r²SCAN predicts that Ni3Pt2Al4 (space group C2/m) has a R(450 nm) of 43 %, a R(550 nm) of 49 %, a R(633 nm) of 55 % and a R(650 nm) of 56 %. r²SCAN predicts that MoCoP2 (space group P6_3/mmc) has a R(450 nm) of 51 %, a R(550 nm) of 44 %, a R(633 nm) of 50 % and a R(650 nm) of 50 %. r²SCAN predicts that ZrTaPd4 (space group Cmmm) has a R(450 nm) of 47 %, a R(550 nm) of 44 %, a R(633 nm) of 41 % and a R(650 nm) of 40 %. r²SCAN gives CaRhIrSn2 (space group P4/nmm) a R(450 nm) of 48 %, a R(550 nm) of 55 %, a R(633 nm) of 63 % and a R(650 nm) of 64 %. r²SCAN gives ZrRh5In2 (space group I4/mmm) a R(450 nm) of 55 %, a R(550 nm) of 64 %, a R(633 nm) of 63 % and a R(650 nm) of 63 %. r²SCAN predicts that ScTa4B6 (space group Cmmm) has a R(450 nm) of 44 %, a R(550 nm) of 49 %, a R(633 nm) of 50 % and a R(650 nm) of 51 %. r²SCAN gives PdAu3In3Sn3 (space group P3m1) a R(450 nm) of 75 %, a R(550 nm) of 75 %, a R(633 nm) of 74 % and a R(650 nm) of 74 %. r²SCAN predicts that PtCu2Zn3 (space group P-3m1) has a R(450 nm) of 45 %, a R(550 nm) of 74 %, a R(633 nm) of 89 % and a R(650 nm) of 90 %. r²SCAN gives Sc3Cu4Ga4 (space group Immm) a R(450 nm) of 51 %, a R(550 nm) of 52 %, a R(633 nm) of 54 % and a R(650 nm) of 54 %. r²SCAN predicts that BaRuIn3 (space group Pm-3m) has a R(450 nm) of 43 %, a R(550 nm) of 46 %, a R(633 nm) of 48 % and a R(650 nm) of 47 %. r²SCAN gives Sr2Ag3Zn2 (space group C2/m) a R(450 nm) of 55 %, a R(550 nm) of 60 %, a R(633 nm) of 65 % and a R(650 nm) of 66 %. r2SCAN+rVV10 predicts that In3Te4 (space group C2/m) has a R(450 nm) of 41 %, a R(550 nm) of 39 %, a R(633 nm) of 41 % and a R(650 nm) of 41 %.